Calculated properties

| formula | space group | system | method | remark | result |
|---|---|---|---|---|---|
| tetragonal NbAl3 | I4/mmm | one H atom captured by the Nb monovacancy, nearest neighbors of H: 4 Al | PBEsol on rescaled r²SCAN geometries | not checked against measurements | binding energy of interstitial hydrogen to the vacancy excluding ZPE (positive for attraction) 0.18 eV; trapping energy of interstitial hydrogen at the vacancy (positive if trapping is favourable, including r2SCAN zero-point energy) 0.23 eV |
| AuAl2 | Fm-3m | H trapped at a vacancy of Au, H next to 4 Al | DFT-r2SCAN | not checked against measurements | binding energy of interstitial hydrogen to the vacancy excluding ZPE (positive for attraction) 0.91 eV; ZPE-corrected binding energy of interstitial hydrogen to the vacancy (positive for attraction) 1.00 eV |
| orthorhombic Ni2Si | Pnma | one H atom captured by the Si monovacancy, nearest neighbors of H: 5 Ni | DFT-r2SCAN | not checked against measurements | binding energy of interstitial hydrogen to the vacancy excluding ZPE (positive for attraction) 1.16 eV; ZPE-corrected binding energy of interstitial hydrogen to the vacancy (positive for attraction) 1.16 eV |
| TiAl | P4/mmm | H trapped at a vacancy of Al, H next to 4 Ti | PBEsol on rescaled r²SCAN geometries | not checked against measurements; run without spin, though r2SCAN would give the crystal moments | binding energy of interstitial hydrogen to the vacancy excluding ZPE (positive for attraction) 0.61 eV; trapping energy of interstitial hydrogen at the vacancy (positive if trapping is favourable, including r2SCAN zero-point energy) 0.61 eV |
| cubic Fe | Im-3m | one hydrogen atom captured by a single vacancy, ferromagnetic, H with 5 Fe neighbors | RPBE | - | binding energy of interstitial hydrogen to the vacancy excluding ZPE (positive for attraction) 0.50 eV; ZPE-corrected binding energy of interstitial hydrogen to the vacancy (positive for attraction) 0.60 eV |
| cubic ZrC | Fm-3m | one H atom captured by the Zr monovacancy, 5-fold Zr-coordinated H, matrix C moved away from the lattice positions | PBEsol on rescaled r²SCAN geometries | not checked against measurements; the lone vacancy reconstructs, with host C displaced off the lattice sites | binding energy of interstitial hydrogen to the vacancy excluding ZPE (positive for attraction) 1.65 eV; trapping energy of interstitial hydrogen at the vacancy (positive if trapping is favourable, including r2SCAN zero-point energy) 1.80 eV |
| Pd | Fm-3m | H trapped at a vacancy, H next to 3 Pd | PBEsol on rescaled r²SCAN geometries | run without spin, though r2SCAN would give the crystal moments | binding energy of interstitial hydrogen to the vacancy excluding ZPE (positive for attraction) 0.15 eV; trapping energy of interstitial hydrogen at the vacancy (positive if trapping is favourable, including r2SCAN zero-point energy) 0.03 eV |
| Ti2AlN | P63/mmc | H trapped at a vacancy of Ti, H next to 1 Al and 2 Ti | PBEsol on rescaled r²SCAN geometries | not checked against measurements | binding energy of interstitial hydrogen to the vacancy excluding ZPE (positive for attraction) 0.35 eV; trapping energy of interstitial hydrogen at the vacancy (positive if trapping is favourable, including r2SCAN zero-point energy) 0.29 eV |
| trigonal Ta2C | P-3m1 | one H atom captured by the Ta monovacancy, nearest neighbors of H: 3 Ta | r²SCAN+rVV10 on rescaled r²SCAN geometries | not checked against measurements | binding energy of interstitial hydrogen to the vacancy excluding ZPE (positive for attraction) 0.90 eV; trapping energy of interstitial hydrogen at the vacancy (positive if trapping is favourable, including r2SCAN zero-point energy) 0.93 eV |
| cubic Ni3Al | Pm-3m | one H atom captured by the Al monovacancy, H with 5 NN Ni, one host atom moved: Ni_Ni → Ni_Al | RPBE on rescaled r²SCAN geometries | not checked against measurements; run without spin, though r2SCAN would give the crystal moments; run without spin, though it lies lower with spin | binding energy of interstitial hydrogen to the vacancy excluding ZPE (positive for attraction) 0.24 eV; trapping energy of interstitial hydrogen at the vacancy (positive if trapping is favourable, including r2SCAN zero-point energy) 0.25 eV |
| orthorhombic IrSi | Pnma | one H atom captured by the Ir monovacancy, H with 1 Ir and 1 Si neighbors | r²SCAN+rVV10 on rescaled r²SCAN geometries | not checked against measurements | binding energy of interstitial hydrogen to the vacancy excluding ZPE (positive for attraction) 0.71 eV; trapping energy of interstitial hydrogen at the vacancy (positive if trapping is favourable, including r2SCAN zero-point energy) 0.66 eV |
| cubic ZrN | Fm-3m | one H atom captured by the N monovacancy, nearest neighbors of H: 6 Zr | DFT-r2SCAN | not checked against measurements | binding energy of interstitial hydrogen to the vacancy excluding ZPE (positive for attraction) 1.88 eV; ZPE-corrected binding energy of interstitial hydrogen to the vacancy (positive for attraction) 1.99 eV |
| cubic IrAl | Pm-3m | one H atom captured by the Al monovacancy, nearest neighbors of H: 2 Ir | r²SCAN+rVV10 on rescaled r²SCAN geometries | not checked against measurements; the real crystal is probably full of vacancies, unlike this ideal one | binding energy of interstitial hydrogen to the vacancy excluding ZPE (positive for attraction) 1.04 eV; trapping energy of interstitial hydrogen at the vacancy (positive if trapping is favourable, including r2SCAN zero-point energy) 1.05 eV |
| orthorhombic TiSi2 | Cmcm | one H atom captured by the Si monovacancy, most stable Si vacancy site, H with 3 Ti and 3 Si neighbors | r²SCAN+rVV10 on rescaled r²SCAN geometries | not checked against measurements | binding energy of interstitial hydrogen to the vacancy excluding ZPE (positive for attraction) 1.05 eV; trapping energy of interstitial hydrogen at the vacancy (positive if trapping is favourable, including r2SCAN zero-point energy) 1.10 eV |
| hexagonal Os | P6_3/mmc | one hydrogen atom captured by a single vacancy, nearest neighbors of H: 3 Os | RPBE on rescaled r²SCAN geometries | - | binding energy of interstitial hydrogen to the vacancy excluding ZPE (positive for attraction) 0.90 eV; trapping energy of interstitial hydrogen at the vacancy (positive if trapping is favourable, including r2SCAN zero-point energy) 0.89 eV |
| hexagonal MoP | P-6m2 | one H atom captured by the Mo monovacancy, nearest neighbors of H: 2 Mo | DFT-r2SCAN | not checked against measurements | binding energy of interstitial hydrogen to the vacancy excluding ZPE (positive for attraction) 0.50 eV; ZPE-corrected binding energy of interstitial hydrogen to the vacancy (positive for attraction) 0.52 eV |